## Zr3TaN4 (R-3m, no. 166), neutral vacant N site (Va(N))
r2SCAN meta-GGA results
change in total cell magnetization due to one vacancy: 0.00 Bohr magnetons